Sr5Ti4O13 (Ruddlesden-Popper), (001) film clamped to the lattice of SrVO3, space group Ccce by PBEsol (remark: not checked against measurements) => deformation energy vs. the unstressed lattice 197.5 meV per formula unit, mean in-plane stress σ_∥ (tension positive) -6.0 GPa, biaxial strain ε (ε > 0 for tension) -1.94 %
diamond cubic Si (Fd-3m), N on Si's site, charge -1, N relaxed off the site, no free-carrier scattering, 1e20 defects/cm³ by PBEsol (partly with r²SCAN force constants) + T-matrix and Boltzmann transport (remark: the same calculation in r2SCAN missed its lab check on dopants that give free carriers; from a small supercell, whose images affect the defect strongly; sensitive to a small gap between the defect's levels) => phonon thermal conductivity at 300 K with mean free paths limited to 20 nm by boundary scattering 10.6 W/m·K, phonon thermal conductivity at 300 K with mean free paths limited to 100 nm by boundary scattering 17.9 W/m·K, phonon thermal conductivity at 300 K with mean free paths limited to 1000 nm by boundary scattering 25.9 W/m·K
gaseous WOCl2 by r²SCAN-D4//PBE0-D3(BJ) (remark: a ground state's spin is unsure) => energy of the broken-symmetry singlet relative to the triplet 1.9 kJ/mol
the aqueous half-reaction [Pd(OH)3(H2O)3]⁺ + 2 H⁺ + 2 e⁻ ⇌ [Pd(OH)(H2O)3]⁺ + 2 H2O by r²SCAN-D4/SMD//B3LYP-D4 with no outer waters (remark: the same calculation in ωB97M-V/SMD missed its lab check; the method's mean absolute error on like measurements is 0.26 V) => standard reduction potential on the SHE scale 1.15 V
Si0.5Ge0.5(100)-(2×1), with one H on each dimer atom, reaction Ge-H* + PH3 → Ge-PH2* + H2, 1.22 nm² cell by optB88-vdW//r²SCAN+rVV10 (remark: not checked against measurements; one random arrangement of the alloy) => reaction energy with the products still adsorbed, referenced to the separated reactants -0.46 eV, reaction energy from the separated reactants to the separated products -0.41 eV, desorption energy E_des of the gas-phase product 0.05 eV
amorphous Al2O3 with 7.2 OH/nm², WF6 adsorbed, 1.11 nm² cell, gas at 10 Pa by transition-state theory on rev-vdW-DF2//r²SCAN+rVV10 (remark: not checked against measurements; includes a surface proton's move; one patch of a glass that a learned potential made; the slab has a lower form) => log10(θ) at adsorption-desorption equilibrium for the intact molecule, 250 °C, reactions ignored -2.1
reaction VBr2(g) + e⁻ → VBr⁻(g) + Br(g) by CCSD(T)//ωB97X-D3(BJ) (remark: not checked against measurements; a ground state's spin is unsure) => thermochemical threshold E_th(0 K) 2.96 eV
zirconium (Zr) (P6_3/mmc, #194), interstitial ruthenium atom (Ru_i) by PBEsol on r²SCAN geometries (remark: not checked against measurements) => dissolution energy of Ru, referenced to bulk Ru 0.86 eV
Ga vacancy near the amorphous HfO2/amorphous InGa3Zn2O8 interface, 3.0 Å into the amorphous InGa3Zn2O8 from interface 1 by HSE06 (remark: one site in one model; the defect moves or rebonds away from this site; includes a wider rearrangement of the stack; this method missed its lab check) => +2/0 trap level above the valence band edge of amorphous InGa3Zn2O8 1.00 eV
insertion RhCl3(g) + SiCl2(g) → Rh(SiCl3)Cl2(g) by PBE0-D3(BJ)//ωB97X-D3(BJ) (remark: the same calculation in ωB97M-V missed its lab check on transition metals' reaction enthalpies; a ground state's spin is unsure) => enthalpy of reaction at 298 K -325.3 kJ/mol
amorphous Al2O3 film on a β-Ga2O3(-201) substrate, Ga atom (bonded to 4 O at 1.83 to 1.87 Å; 5.2 Å into the β-Ga2O3 from the interface) in a stack by PBEsol ΔSCF on HSE06 geometries (remark: atoms' shifts narrowly missed their lab check; one small model of the interface; the glass has partly ordered) => Ga 2p core-electron binding energy (CEBE) minus its mean inside the β-Ga2O3 -0.08 eV, initial-state part of the Ga 2p shift (relative to the mean line inside the β-Ga2O3) 0.05 eV, final-state (screening) part of the Ga 2p shift (relative to the mean line inside the β-Ga2O3) -0.13 eV
amorphous In-Ga-Zn oxide (In:Ga:Zn = 1:1:4), Zn atom (with a share of the trapped electrons; neighbours O at 1.92 and 1.99 Å; nearest metal In at 2.63 Å; 1.77 Å from the defect) at an O vacancy holding one H (charge -1; as H on metal; the missing O was bonded to 1 In and 3 Zn; nearest metals Zn at 1.6 Å, Zn at 1.8 Å, In at 2.0 Å, Zn at 2.1 Å and Zn at 3.5 Å) by LAK ΔSCF on r²SCAN geometries (remark: not checked against measurements; a learned potential made the glass; it may ionize in a larger cell; metals trap two of the electrons, and in HSE06 such forms are almost never as stable as charge +1; without the cell's charged background, about 0.2 eV higher per unit of positive charge) => Zn 2p core-level shift (CLS) from the mean Zn binding energy in the pristine film 0.23 eV
phosphorus on the aluminum sublattice at the (113)[1-10] symmetric tilt CSL boundary (Σ = 11) in the L1_2 phase of Al3Sc, one solute atom per 1.11 nm² by PBEsol (remark: not checked against measurements) => free-surface minus interface segregation energy per solute atom (Rice-Wang, negative = embrittling), with the most stable site on either fracture surface -0.86 eV
cleavage of oxygen from surface-bound CH3CCHC(CH2)O, with CH3CCHCCH2 and O both staying adsorbed, on θ-CuAl2(001) terminated by aluminum by rev-vdW-DF2 (remark: this method missed its lab check) => reaction barrier measured from the adsorbed reactant 0.99 eV
low-density amorphous InGaZnO4 (5.53 g/cm³), O atom (bonded to 1 In, 1 Ga and 1 Zn; 2.75 Å from the defect) at an O vacancy (charge +2; the missing O was bonded to 2 In and 1 Zn; nearest metals In at 2.2 Å, In at 2.4 Å, Zn at 2.6 Å, Zn at 3.7 Å and Zn at 3.7 Å) by r2SCAN (remark: not checked against measurements; a learned potential made the glass; without the cell's charged background, about 0.2 eV higher per unit of positive charge; with the core hole its sign may differ) => initial-state O 1s core-level binding energy shift relative to the O average in the defect-free film 0.15 eV, initial-state chemical shift of the O 1s XPS binding energy from the same atom's defect-free value 0.42 eV
SnO2 (P42/mnm) with a substitutional antimony concentration of 1.1×10²¹ cm⁻³ (4.17% of the tin positions), periodic array of neutral dopants, at the undoped r2SCAN lattice, no spin-orbit coupling by HSE06 on r²SCAN geometries (remark: this method missed its lab check) => electron optical mass parallel to c for the rigid-band host at equal carrier concentration 0.338 m_e, Drude effective mass transverse to the c axis of the dopant-free host with the same number of electrons in rigid bands 0.416 m_e
thermal ALD of Mo on Mo(110) using MoO2Br2 and HCOOH, doses: 10 Pa for 2 s then 100 Pa for 10 s, with 5 s purges by a mean-field microkinetic model on rev-vdW-DF2 (worse than guessing on published processes) (remark: this model missed its lab check; saturation is unsure, as dense layers rebuild the surface; no growth of Mo, with solid MoBr2 favoured; that may be false, as this functional puts deposition too far uphill) => net per-cycle Mo growth at 200 °C 0.00 atoms/nm²
gaseous InMe2(CH2SiMe3), name: dimethyl(trimethylsilylmethyl)indium by ωB97M-V//ωB97X-D3(BJ) (remark: not checked against measurements) => vertical ionization energy 8.57 eV, IE_ad 7.71 eV, EA_ad 0.41 eV, vertical detachment energy of the anion 1.13 eV
fcc Rh(111)/bcc Mo(110)/fcc Rh(111) trilayer with a spacer 4 atomic planes thick, listed from the bottom up, matched at 6:5:6 surface cells, strained by up to 3%, each crystal's close-packed rows turned from the last one's by 19° then 19°, the two leads twinned by PBEsol + Landauer transport (remark: the same calculation in r2SCAN missed its lab check on sharp joins of pure metals; an idealized interface; a lower structure may exist) => RA product 1.53 fΩ m², mean electron reflectivity 77.3 %, Landauer G/A 0.5046 ×10¹⁵ S/m²
(Y, Nb) co-doped monoclinic HfO2 (P21/c) with 3.12% Y and 3.12% Nb on the cation sites, stress-free, one quasi-random Hf30YNbO64 cell by HSE06 (remark: not checked against measurements) => calculated VBM–CBM gap (counting any defect levels) 4.6 eV
gaseous SiHCl2CH2CHCH2 by ωB97X-D3(BJ) => μ 1.85 D
a free-standing (100) film of 3 cation layers cut from polar orthorhombic (Pca21) ZrO2, polar axis c, bare by HSE06 on r²SCAN+rVV10 geometries (remark: not checked against measurements) => bulk energy of the parent phase with respect to monoclinic P21/c bulk 62.7 meV per cation
Pca2₁ Hf0.5Zr0.5O2 with 3.12% Ga on cation sites and 1.56% F on anion sites, stress-free, one quasi-random Zr16Hf15GaO63F cell, uniform polarization reversal with the polar and spacer layers swapping roles by r²SCAN+rVV10 (remark: not checked against measurements) => ΔE between final and initial polarization states, E_final − E_initial, with dopants kept on their original sites 15.1 meV per formula unit, ferroelectric polarization P_s along c, half of the total reversal 2P_s 50.7 μC cm⁻²
the aqueous reaction CH3C(O)OOH + Ge(OH)3(SnH3) → CH3COOH + Ge(OH)3(OSnH3), undissociated molecules at 1 mol/L in pure water, no explicit solvent by LC-ωPBE-D3(BJ)/SMD//B3LYP-D4 (remark: checked against only a few measurements) => Δ_rG(25 °C) -361.1 kJ/mol